{"compound": "trigonal NiNaIO6", "space_group": "P312", "method": "r²SCAN+U", "calculated least direct gap [eV]": 2.07}
{"compound": "trigonal BiLaCa2Te2", "space_group": "P-3m1", "system": "(01-14) face", "method": "r²SCAN+rVV10", "ionization energy [eV]": 3.8}
{"compound": "SrSc3Te6", "space_group": "C2/m", "method": "PBEsol", "energy of formation [eV/atom]": -1.2}
{"compound": "triclinic Mg11Ba2Tl2Sb2F34", "space_group": "P-1", "method": "r²SCAN", "energy of formation [eV/atom]": -3.5}
{"compound": "orthorhombic Al3MgGeN5", "space_group": "C222_1", "system": "(101) face", "method": "r²SCAN", "surface energy [J/m2]": 2.2}
{"compound": "cubic Sb12SiO20", "space_group": "I23", "method": "r²SCAN with the gap of HSE06, with independent particles", "film's extinction coefficient k at 248 nm": 1.07, "film's refractive index n at 248 nm": 2.84}
{"compound": "triclinic Nb2CdTl4O8", "space_group": "P-1", "method": "HSE06", "energy of formation [eV/atom]": -1.7}
{"compound": "hexagonal VYB4", "space_group": "P6/mmm", "method": "r²SCAN", "density [g/cm³]": 5.25, "energy above competing phases [meV/atom]": 58, "cohesive energy [eV/atom]": 6.30, "states at Fermi level [per eV per atom]": 0.21}
{"compound": "CaY3Te4", "space_group": "Pm-3m", "method": "r²SCAN+rVV10", "width of the clear window above the lowest plasmon [eV]": 0.00, "width of the hyperbolic range of photon energy [eV]": 0.00, "chroma C*": 38, "lightness L*": 38, "redness a*": 35, "yellowness b*": -16}
{"compound": "2H-WSe2", "method": "Meep, on r²SCAN+rVV10 with the gap of HSE06", "wire-grid extinction ratio at 365 nm [dB]": 36.2, "wire-grid transmittance at 365 nm [%]": 61}
{"compound": "cubic IrSbTe", "space_group": "P2_13", "system": "temperature: 300, grain: 50", "method": "Boltzmann equation in the hybrid HSE06", "mean lattice thermal conductivity at 300 K by the Boltzmann equation in HSE06 [W/(m K)]": 22.46, "lattice thermal conductivity in its worst direction at 300 K by the Boltzmann equation in HSE06 [W/(m K)]": 22.46, "ratio of the best direction's lattice thermal conductivity to the worst's at 300 K by the Boltzmann equation in HSE06": 1.00, "mean width of the phonons, as a share of their frequency, at 300 K by the Boltzmann equation in HSE06 [%]": 0.15, "share of the lattice thermal conductivity that is tunnelling between modes at 300 K by the Boltzmann equation in HSE06 [%]": 0.32, "mean lattice thermal conductivity in HSE06 at 300 K in grains of 50 nm [W/(m K)]": 7.7}
{"compound": "monoclinic ordered NaIn0.5Ga0.5Ge2", "space_group": "Cc", "system": "temperature: 600, bands: hse06, carriers: holes, doping: 19", "method": "perturbation theory (r²SCAN)", "electronic permittivity, as AMSET was given it": 19.8}
{"compound": "CuAl2AsSe2", "space_group": "I-4m2", "method": "HSE06", "calculated band gap [eV]": 1.8}
{"compound": "Hf3(CN2)F10", "space_group": "C2/m", "method": "r²SCANh", "electronic permittivity": 2.30, "lowest optical vibration at Γ [cm⁻¹]": 27, "highest vibration at Γ, with the longitudinal shift [cm⁻¹]": 2326}
{"compound": "tetragonal Os2RuZr6", "space_group": "I4/mmm", "system": "(110) face", "method": "r²SCAN", "surface energy [J/m2]": 1.7}
{"compound": "orthorhombic InRbBr2", "space_group": "Pnma", "method": "HSE06+D3", "net moment [μB/atom]": 0.0}